formula  case  method  remark  result
bare TiN(100) slab  H2 adsorbed on a full inhibitor layer of methanesulfonic acid (bound by MeSO3H → CH3SO3* + ½ H2; 5.6 per nm²), simulation cell cross-section 1.78 nm²  r²SCAN+rVV10  this method missed its lab check on layers' densities and losses  molecular adsorption energy (negative if bound) -0.05 eV
OH-terminated amorphous SiO2 (4.1 OH nm⁻²)  reaction O-[C3H9Si]* + NiCp2 → O-Ni(C5H5)* + [C3H9Si]C5H5 (NiCp2 = bis(cyclopentadienyl)nickel) at a full inhibitor layer of (dimethylamino)trimethylsilane (bound by SiMe3(NMe2) + H* → SiC3H9* + C2H7N; 2.8 per nm²), less one molecule per cell,, simulation cell cross-section 1.45 nm²  ωB97M-V//r²SCAN+rVV10  not checked against measurements; a higher saddle may lie on the way; an unconfirmed saddle; one patch of a glass that a learned potential made; the slab has a lower form  TS energy relative to separated reactants 2.65 eV; energy barrier with respect to the adsorbed state 3.42 eV
amorphous HfO2 with 6.7 OH per nm²  trimethylindium adsorbed on a full inhibitor layer of aniline (bound by aniline + OH* → C6H6N* + H2O; 4.2 per nm²), 1.19 nm² cell  optB88-vdW//r²SCAN+rVV10  not checked against measurements; one patch of a glass that a learned potential made  molecular adsorption energy (negative if bound) -0.74 eV
bare W(110) slab  reaction C8H17S* → C8H17* + S* at a full inhibitor layer of 1-octanethiol (bound by OctSH → C8H17S* + ½ H2; 6.1 per nm²), simulation cell cross-section 1.48 nm²  optB88-vdW//r²SCAN+rVV10  r2SCAN+rVV10 missed its lab check on layers' densities and losses  activation barrier 0.62 eV